DFT results

PBEsol predicts that Cu3YLa2O6 [No. 12] (remark: doubtful) has a conduction-band effective mass of 0.72 m₀.